HSE06 hybrid DFT predicts that the (110) surface of Fe$_{4}$NiAl$_{5}$ (P4/mmm, #123) (4.0 Å slab) (remark: doubtful) has a work function φ of 4.44 eV.

DFT-LDA predicts that a neutral Ge-on-Te antisite (next to 3 Sb) in a sheet of GeSb$_{2}$Te$_{4}$ (28-atom supercell) (remark: doubtful) has a work function φ of 5.32 eV.

r2SCAN meta-GGA predicts that the (110) surface of Ni$_{2}$Cu (C2/c, #15) (10.7 Å slab) (remark: doubtful) has a work function φ of 4.52 eV.

DFT-LDA gives the (100) surface of Bi$_{3}$Sb$_{2}$Te$_{2}$ (C2/m, #12) (21.6 Å slab) a work function φ of 3.81 eV.

PBEsol+SOC gives the (10-11) surface of Fe3Ga2 (R-3m) (4.2 Å film) a work function φ of 4.48 eV.

r2SCAN meta-GGA predicts that the (010) surface of HfTa$_{2}$MoC$_{4}$ (C2/m, #12) (7.9 Å slab) has a work function φ of 3.81 eV.

vdW-DF-C09 predicts that the (001) surface of Ni$_{5}$Ga$_{6}$ (Immm, #71) (11.9 Å slab) has a work function φ of 4.62 eV.

DFT (PBEsol) predicts that I substituting for Se (site 2 of 3) in a sheet of Mo$_{2}$Se$_{3}$Te (1 in every 18 substituted) (remark: doubtful) has a work function φ of 4.12 eV.

TM gives an isolated sheet of SnTiNb$_{2}$S$_{8}$ a work function φ of 5.77 eV.

DFT (PBEsol) predicts that the (110) surface of Hf$_{5}$Ru$_{4}$Co (P4/mmm, #123) (9.1 Å slab) has a work function φ of 4.41 eV.

HISS predicts that an isolated sheet of GaAl$_{3}$N$_{3}$Sb (remark: doubtful) has a work function φ of 4.72 eV.

optB88-vdW gives the (10$\bar{1}$0) surface of BaRh$_{2}$In (P6$_{3}$/mmc, #194) (4.0 Å slab) a work function φ of 2.26 eV.

HSE06 hybrid DFT predicts that the (100) surface of Ca$_{2}$In$_{2}$Bi$_{3}$ (C2/m, #12) (8.1 Å slab) has a work function φ of 3.78 eV.

r2SCAN meta-GGA gives the (110) surface of TaMoNiAl (F$\bar{4}$3m, #216) (8.7 Å slab) a work function φ of 4.45 eV.

OFR2 gives a (0001)-oriented slab of Ta$_{2}$WCo$_{9}$ (t$_{film}$ ≈ 12 Å, surface ∥ parent {111}_cubic, outermost Co → Ir) a work function φ of 5.11 eV.

r2SCAN meta-GGA gives the (010) surface of Ti$_{2}$ZnGe$_{3}$ (Amm2, #38) (7.3 Å slab) (remark: doubtful: the cells may differ in a second way, such as a distortion that only some of them made, so their differences needn't come from the stated change) a work function φ of 3.90 eV.

HSE06 hybrid DFT gives a (11$\bar{2}$0)-oriented slab of TiZnGa (thickness ~8 Å, Pb replacing the outermost Ga atoms) a work function φ of 4.28 eV.

HSE06 hybrid DFT gives the (110) surface of Mn$_{2}$Fe$_{3}$Pt$_{2}$Ni$_{3}$ (P4mm, #99) (7.3 Å slab) (remark: not the ground state) a work function φ of 4.38 eV.

r2SCAN meta-GGA predicts that the (010) surface of Cu$_{2}$In$_{2}$Sb (C2/m, #12) (11.5 Å slab) has a work function φ of 4.43 eV.

DFT (PBEsol) predicts that the (001) surface of LaZr$_{8}$ (I4/mmm, #139) (9.0 Å slab) has a work function φ of 3.76 eV.

DFT (PBEsol) gives the (110) surface of Y$_{2}$NiIn (P4/mmm, #123) (12.0 Å slab) a work function φ of 3.40 eV.

v2-sregTM gives the (100) surface of Co$_{2}$NiAl$_{5}$ (I4mm, #107) (9.9 Å slab) a work function φ of 4.58 eV.

HSE12s gives the (100) surface of V7Co (I4/mmm) (8.2 Å film) a work function φ of 4.78 eV.

r2SCAN meta-GGA gives the (110) surface of CaYPt$_{2}$ (P4/mmm, #123) (9.8 Å slab) a work function φ of 3.11 eV.

HSE06 hybrid DFT predicts that the (10$\bar{1}$0) surface of Y$_{3}$NiGa$_{3}$Sn$_{2}$ (P$\bar{6}$2m, #189) (18.7 Å slab) has a work function φ of 3.45 eV.

rev-vdW-DF2 gives the (001) surface of Ti$_{2}$WCu$_{4}$Al (P2$_{1}$/m, #11) (11.3 Å slab) a work function φ of 3.77 eV.

mTASK predicts that the (10$\bar{1}$0) surface of Mg$_{3}$Y$_{3}$IrZn$_{2}$ (P$\bar{6}$2m, #189) (18.5 Å slab) has a work function φ of 2.45 eV.

HSE06 hybrid DFT gives the (10-10) surface of Hf3N (R-3c) (8.0 Å film) a work function φ of 3.16 eV.

HISS predicts that the (100) surface of CaZn$_{2}$Al$_{2}$ (I4/mmm, #139) (8.2 Å slab) has a work function φ of 3.96 eV.

HISS gives the (11$\bar{2}$0) surface of Ge$_{5}$Si$_{4}$C (R3m, #160) (5.7 Å slab) a work function φ of 4.77 eV.

DFT (PBEsol) gives the (010) surface of Hf$_{2}$NiGeSi (C2/m, #12) (5.8 Å slab) a work function φ of 4.36 eV.

HSE06 hybrid DFT predicts that the (10-10) surface of Ca2Au6Sb (P-3m1) (22.0 Å film) has a work function φ of 3.74 eV.